First-principles data

the gas-phase dissociation HCOF⁺ → CHF + O⁺ was studied in ωB97M-V//ωB97X-D3(BJ) (remark: not checked against measurements), where its dissociation energy at 0 K equals 9.56 eV.

the gas-phase reaction TaClBr⁻ → TaCl⁻ + Br was studied in ωB97M-V//ωB97X-D3(BJ) (remark: not checked against measurements; includes a large, rough spin-orbit shift; a ground state's spin is unsure), where its dissociation energy at 0 K equals 4.76 eV.

O loss from VO₂Br⁺ to give VOBr⁺ in the gas phase was studied in ωB97M-V//ωB97X-D3(BJ) (remark: not checked against measurements; unsure, as CCSD(T) disagrees), where its dissociation energy at 0 K equals 3.08 eV.

Within ωB97M-V//ωB97X-D3(BJ), the gas-phase dissociation AlCl2(NHMe)⁺ → AlCl(NHMe) + Cl⁺ (remark: not checked against measurements) is found to have a dissociation energy at 0 K of 9.20 eV.

the gas-phase dissociation tmeda⁺ → CH2NMe2⁺ + CH2NMe2 (parent molecule: tetramethylethylenediamine) was studied in ωB97M-V//ωB97X-D3(BJ) (remark: not checked against measurements), where its dissociation energy at 0 K equals 1.29 eV.

the gas-phase dissociation TeCl(OMe)⁺ → TeCl⁺ + OCH3 was studied in ωB97M-V//ωB97X-D3(BJ) (remark: not checked against measurements), where its dissociation energy at 0 K equals 2.68 eV.

the gas-phase dissociation SiCl(NHMe)⁺ → Si(NHMe)⁺ + Cl was studied in ωB97M-V//ωB97X-D3(BJ) (remark: not checked against measurements), where its dissociation energy at 0 K equals 2.25 eV.

Within ωB97M-V//ωB97X-D3(BJ), the gas-phase dissociation SbEt2⁺ → SbEt⁺ + C2H5 (remark: not checked against measurements) is found to have a dissociation energy at 0 K of 2.65 eV.

Within ωB97M-V//ωB97X-D3(BJ), the gas-phase dissociation GaCl(NMe2)2⁺ → Ga(NMe2)2 + Cl⁺ (remark: not checked against measurements) is found to have a dissociation energy at 0 K of 9.75 eV.

Within ωB97M-V//ωB97X-D3(BJ), the gas-phase dissociation Sn(OH)(OiPr)⁺ → Sn(OH) + OiPr⁺ (rearranged) (remark: not checked against measurements) is found to have a dissociation energy at 0 K of 0.35 eV.

Within ωB97M-V//ωB97X-D3(BJ), bond cleavage in isolated Ge(GeH₃)Cl₃⁻ giving GeCl₃ + GeH₃⁻ (remark: not checked against measurements) is found to have a dissociation energy at 0 K of 2.66 eV.

the gas-phase dissociation BMe(OMe)⁻ → B(OMe) + CH3⁻ was studied in ωB97M-V//ωB97X-D3(BJ) (remark: not checked against measurements), where its dissociation energy at 0 K equals 2.43 eV.

Within ωB97M-V//ωB97X-D3(BJ), the gas-phase dissociation MoOCl(OiPr)⁻ → MoO(OiPr)⁻ + Cl (remark: not checked against measurements) is found to have a dissociation energy at 0 K of 4.91 eV.

Within ωB97M-V//ωB97X-D3(BJ), F loss from MoF₆⁺ to give MoF₅⁺ in the gas phase (remark: not checked against measurements) is found to have a dissociation energy at 0 K of 0.25 eV.

Within ωB97M-V//ωB97X-D3(BJ), the gas-phase dissociation PhEt⁺ → CH2Ph + CH3⁺ (parent molecule: ethylbenzene) (remark: not checked against measurements) is found to have a dissociation energy at 0 K of 4.49 eV.

F⁺ elimination from CoHF⁺ in vacuum to yield CoH was studied in ωB97M-V//ωB97X-D3(BJ) (remark: not checked against measurements; spin-contaminated), where its dissociation energy at 0 K equals 11.83 eV.

Within ωB97M-V//ωB97X-D3(BJ), H loss from AlH₃(PH₃)⁺ to give AlH₂(PH₃)⁺ in the gas phase (remark: not checked against measurements) is found to have a dissociation energy at 0 K of 0.37 eV.

the gas-phase dissociation MoCpF⁺ → MoF⁺ + Cp was studied in ωB97M-V//ωB97X-D3(BJ) (remark: not checked against measurements), where its dissociation energy at 0 K equals 5.19 eV.

the gas-phase dissociation Mg(NMe2)2⁺ → Mg(NMe2) + NMe2⁺ was studied in ωB97M-V//ωB97X-D3(BJ) (remark: not checked against measurements; a ground state's spin is unsure; the ion is taken intact, though it has a lower isomer), where its dissociation energy at 0 K equals 4.51 eV.

Within ωB97M-V//ωB97X-D3(BJ), the gas-phase dissociation SiH2(OMe2)⁺ → SiH(OMe2)⁺ + H (remark: not checked against measurements) is found to have a dissociation energy at 0 K of 2.19 eV.

the gas-phase dissociation IrMeCl3⁺ → IrMeCl2 + Cl⁺ was studied in ωB97M-V//ωB97X-D3(BJ) (remark: not checked against measurements), where its dissociation energy at 0 K equals 6.35 eV.

Within ωB97M-V//ωB97X-D3(BJ), the gas-phase dissociation Hf(OMe)4(OH2)⁺ → Hf(OMe)4 + H2O⁺ (remark: not checked against measurements) is found to have a dissociation energy at 0 K of 4.50 eV.

the Bi + S⁺ dissociation channel of gas-phase BiS⁺ was studied in ωB97M-V//ωB97X-D3(BJ) (remark: not checked against measurements), where its dissociation energy at 0 K equals 5.84 eV.

Within ωB97M-V//ωB97X-D3(BJ), the breakup of free Al(CF₃)Cl₂⁺ into the CF₃⁺ fragment ion and its neutral partner AlCl₂ (remark: not checked against measurements) is found to have a dissociation energy at 0 K of 1.74 eV.

the breakup of free GaCl(NH₂)⁺ into the NH₂⁺ fragment ion and its neutral partner GaCl was studied in ωB97M-V//ωB97X-D3(BJ) (remark: not checked against measurements), where its dissociation energy at 0 K equals 4.98 eV.

the gas-phase dissociation tBu⁻ → CMe2 + CH3⁻ (parent molecule: tert-butyl radical) was studied in ωB97M-V//ωB97X-D3(BJ) (remark: not checked against measurements; a ground state's spin is unsure; the ion is at best metastable), where its dissociation energy at 0 K equals 3.75 eV.

Within ωB97M-V//ωB97X-D3(BJ), the gas-phase dissociation GaMeCl⁺ → GaMe + Cl⁺ (remark: not checked against measurements) is found to have a dissociation energy at 0 K of 8.92 eV.

Within ωB97M-V//ωB97X-D3(BJ), the gas-phase dissociation GeMe3(SiH3)⁺ → GeMe3⁺ + SiH3 (remark: not checked against measurements) is found to have a dissociation energy at 0 K of 0.87 eV.

Within ωB97M-V//ωB97X-D3(BJ), the gas-phase dissociation Htfac⁻ → tfac + H⁻ (parent molecule: trifluoroacetylacetone (enol), tfac: the neutral radical of the trifluoroacetylacetonato ligand) (remark: not checked against measurements) is found to have a dissociation energy at 0 K of 4.07 eV.

the gas-phase dissociation ZrH(NHMe)3⁺ → Zr(NHMe)3 + H⁺ was studied in ωB97M-V//ωB97X-D3(BJ) (remark: not checked against measurements), where its dissociation energy at 0 K equals 8.91 eV.

Within ωB97M-V//ωB97X-D3(BJ), the gas-phase dissociation Sb(OH)3⁻ → Sb(OH)2⁻ + OH (remark: not checked against measurements) is found to have a dissociation energy at 0 K of 2.94 eV.

TiF₂(NH₃)⁻(g) → TiF(NH₃)(g) + F⁻(g) was studied in ωB97M-V//ωB97X-D3(BJ) (remark: not checked against measurements; spin-contaminated; a ground state's spin is unsure), where its dissociation energy at 0 K equals 3.65 eV.